DFT results

With LDA, we obtain for the tetragonal Mg-Pb compound MgPb (110) surface [P4/mmm] (10.4 Å thick layer) an E_surf of 0.55 J/m^2. Calculations on the orthorhombic calcium fluoride CaF2 (010) surface [Pmc21] (12.5 Å thick layer) with PET-MAD-S 1.6 (machine-learned potential) yield an E_surf of 0.82 J/m^2. In the lab, CaF2 (Fm-3m) shows a surface energy of 0.45 J/m² (experimental). Calculations on the (001) surface of MoGe2 [Pnma] (4.3 Å film) with rev-vdW-DF2 (remark: doubtful: it includes the strain energy of another functional's geometry) yield an E_surf of 2.34 J/m^2. Calculations on the (100) surface of RuCoNi [P21/m] (8.7 Å film) with RPBE (remark: doubtful: it includes the strain energy of another functional's geometry) yield an E_surf of 2.54 J/m^2. Calculations on the orthorhombic niobium palladium silicide NbPdSi (001) surface [Pnma] (7.4 Å thick layer) with PET-OMAD-S (machine-learned potential) yield an E_surf of 2.35 J/m^2. With SevenNet-l3i5 (machine-learned potential), we obtain for the MnP-type NiGe (100) surface (8.1 Å thick layer) an E_surf of 1.34 J/m^2. With PET-OMAD-S (machine-learned potential), we obtain for the (11-20) surface of GeSiC [P3m1] (10.0 Å film) an E_surf of 0.85 J/m^2. Calculations on the (001) face of magnesium oxide MgO (17.0 Å thick layer) with PET-OMAD-S (machine-learned potential) yield an E_surf of 0.96 J/m^2. Experiment gives it a surface energy of 1.2 J/m² (rock-salt, (001) face). With WC, we obtain for the fcc Co (111) surface (6.0 Å thick layer) (remark: doubtful: it includes the strain energy of another functional's geometry) an E_surf of 3.20 J/m^2. Experiment gives Co (Fm-3m) a mean surface energy of 2.282 J/m² (high temperature, near melting point). Calculations on the tetragonal Nb-Co-Al compound NbCo2Al (110) surface [P4/mmm] (5.9 Å thick layer) with MACE-MPA-0 (machine-learned potential) yield an E_surf of 2.07 J/m^2. Calculations on the zinc-blende CoN (110) surface (6.0 Å thick layer) with PET-OMat-S (machine-learned potential) yield an E_surf of 1.13 J/m^2. Calculations on the orthorhombic Ga-Al compound Ga2Al3 (010) surface [Immm] (10.3 Å thick layer) with PET-OMAD-S (machine-learned potential) yield an E_surf of 0.82 J/m^2. With r2SCAN, we obtain for the orthorhombic SnSiO4 (110) surface [C2221] (5.1 Å thick layer) an E_surf of 0.46 J/m^2. With PBEsol, we obtain for the (110) surface of rock-salt SrO [Fm-3m] (9.0 Å film) (remark: doubtful: it includes the strain energy of another functional's geometry) an E_surf of 1.30 J/m^2. With MACE-MPA-0 (machine-learned potential), we obtain for the monoclinic Ti2SiGe (010) surface [C2/m] (5.5 Å thick layer) (remark: doubtful) an E_surf of 1.68 J/m^2. Calculations on the trigonal Pd-Ni-Bi compound PdNiBi2 (11-20) surface [P-3m1] (4.3 Å thick layer) with MACE-MPA-0 (machine-learned potential) yield an E_surf of 0.55 J/m^2.